Computed values

formula	case	method	remark	result
GaMe3 adsorbed on amorphous InGaZnO4 with 6.9 OH per nm²	0.86 intact molecules per nm²	ωB97M-V//r²SCAN+rVV10	not checked against measurements; one small patch, and a learned potential made the glass; the surface is metastable, as it has a lower form; at best metastable, as a reacted form is lower in r2SCAN+rVV10	adsorption energy, negative when adsorption is favourable -1.25 eV
Ni on Pd(111) in pseudomorphic registry	-	r²SCAN+rVV10	this method missed its lab check on wetting; the slab's magnetism may be an artefact	film growth energy per atom for ML 1 with unstrained bulk metal as the reference (negative sign = wetting) 0.41 eV; energy cost per atom of growing monolayer 2 from strain-free bulk metal 0.15 eV; Δγ for the first monolayer, bulk-metal reference 0.99 J m⁻²; Eb(1 ML) = (E_slab + N E_atom − EML/slab)/N 4.44 eV; overlayer-to-subsurface energy difference per atom, E_sub − E_surf, for the first ML capped by one substrate layer -0.57 eV